{"compound": "Li4HgN2", "space_group": "R-3m", "method": "DFT-r2SCAN", "ΔEf [eV/atom]": -0.4}
{"compound": "chalcopyrite copper indium telluride", "experiment": "formation enthalpy -107.1 kJ/mol", "method": "rev-vdW-DF2", "remark": "doubtful: it includes the strain energy of another functional's geometry", "ΔEf [eV/atom]": -0.2}
{"compound": "tin copper germanide SnCuGe", "space_group": "F-43m, No. 216", "method": "AM05", "ΔEf [eV/atom]": 0.1}
{"compound": "RuPb2 intermetallic", "space_group": "I4/mcm, No. 140", "method": "r2SCAN-L", "ΔEf [eV/atom]": 0.2}
{"compound": "strontium lead telluride SrPbTe2", "space_group": "R-3m, No. 166", "method": "WC", "remark": "doubtful: it includes the strain energy of another functional's geometry", "ΔEf [eV/atom]": -1.0}
{"compound": "magnesium gallium nitride Mg6Ga2N", "space_group": "Fm-3m, No. 225", "method": "WC", "ΔEf [eV/atom]": -0.3}
{"compound": "ferroelectric orthorhombic zirconia", "experiment": "ZrO2 (monoclinic, P21/c): formation enthalpy -1100 kJ/mol (298 K)", "method": "DFT-r2SCAN", "ΔEf [eV/atom]": -3.7}
{"compound": "Sr2SnO4 (strontium orthostannate)", "space_group": "Pbam, No. 55", "method": "DFT-r2SCAN", "ΔEf [eV/atom]": -2.6}
{"compound": "Pt5Rh intermetallic", "space_group": "P4/mmm, No. 123", "method": "PET-OMat-S (machine-learned potential)", "ΔEf [eV/atom]": 0.0}
{"compound": "MgMoO4 (magnesium molybdate)", "space_group": "I41/a, No. 88", "experiment": "MgMoO4 (C2/m): formation enthalpy -329.9 kcal/mol (298 K)", "method": "DFT-HSE06", "ΔEf [eV/atom]": -2.2}
{"compound": "indium aluminum phosphide In2Al3P5", "space_group": "I-4m2, No. 119", "method": "WC", "remark": "doubtful: it includes the strain energy of another functional's geometry", "ΔEf [eV/atom]": -0.4}
{"compound": "cesium mercury fluoride Cs2HgF5", "space_group": "P4/mmm, No. 123", "method": "DFT-PBEsol", "ΔEf [eV/atom]": -2.0}
{"compound": "V4Ir6AlIn intermetallic", "space_group": "I4/mmm, No. 139", "method": "PET-OMat-S (machine-learned potential)", "ΔEf [eV/atom]": -0.5}
{"compound": "HfPd3Zn2 intermetallic", "space_group": "P4/mmm, No. 123", "method": "r2SCAN+D3(BJ)", "ΔEf [eV/atom]": -0.6}
{"compound": "Ta4Nb4NiPd3", "space_group": "I4mm", "method": "DFT-r2SCAN", "ΔEf [eV/atom]": -0.2}
{"compound": "ZrIr2Zn", "space_group": "P4/mmm", "method": "BLYP", "ΔEf [eV/atom]": -0.7}
{"compound": "zinc lanthanum nickel arsenide ZnLaNi2As2", "space_group": "P-3m1, No. 164", "method": "MS0", "ΔEf [eV/atom]": -0.7}
{"compound": "LaInOSe2", "space_group": "P4/nmm, No. 129", "method": "DFT-PBEsol", "ΔEf [eV/atom]": -1.8}
{"compound": "Sc3CoIn2 intermetallic", "space_group": "P4/mmm, No. 123", "method": "DFT (LDA)", "ΔEf [eV/atom]": -0.5}
{"compound": "HfCu2 intermetallic", "space_group": "P6/mmm, No. 191", "method": "TM", "ΔEf [eV/atom]": -0.1}
{"compound": "Ti3Sn intermetallic", "space_group": "Cmcm, No. 63", "method": "r2SCAN+rVV10", "ΔEf [eV/atom]": -0.4}
{"compound": "yttrium rubidium oxide YRbO2", "space_group": "R-3m, No. 166", "method": "MACE-MPA-0 (machine-learned potential)", "ΔEf [eV/atom]": -2.6}
{"compound": "In2Ge2ScGaTe6", "space_group": "C2", "method": "WC", "remark": "doubtful: it includes the strain energy of another functional's geometry", "ΔEf [eV/atom]": -0.4}
{"compound": "Mg2Cd3S4Se", "space_group": "Imm2, No. 44", "method": "MS1", "remark": "doubtful: it includes the strain energy of another functional's geometry", "ΔEf [eV/atom]": -1.0}
{"compound": "Pb4Hg2Se5Te", "space_group": "P-3m1, No. 164", "method": "BEEF-vdW", "ΔEf [eV/atom]": -0.4}
{"compound": "calcium osmium ruthenium oxide CaOsRuO6", "space_group": "P312, No. 149", "method": "DFT (LDA)", "remark": "doubtful: it includes the strain energy of another functional's geometry", "ΔEf [eV/atom]": -1.8}
{"compound": "Ti2AgNiAl2", "space_group": "P-6m2", "method": "OFR2", "ΔEf [eV/atom]": -0.3}
{"compound": "Sc2Y3AlN6", "space_group": "Cmmm", "method": "SCAN", "remark": "doubtful: it includes the strain energy of another functional's geometry", "ΔEf [eV/atom]": -1.8}
{"compound": "ZnGeAs2 (zinc germanium arsenide)", "space_group": "Pna21, No. 33", "experiment": "ZnGeAs2 (I-42d): formation enthalpy -73.2 kJ/mol", "method": "DFT-r2SCAN", "ΔEf [eV/atom]": -0.2}
{"compound": "CaNi2Ga intermetallic", "space_group": "R-3m, No. 166", "method": "MS1", "ΔEf [eV/atom]": -0.4}
{"compound": "Sc2AlTl intermetallic", "space_group": "Fm-3m, No. 225", "method": "DFT-r2SCAN", "ΔEf [eV/atom]": -0.4}
{"compound": "ScZrRu2", "space_group": "Fm-3m", "method": "SevenNet-l3i5 (machine-learned potential)", "ΔEf [eV/atom]": -0.7}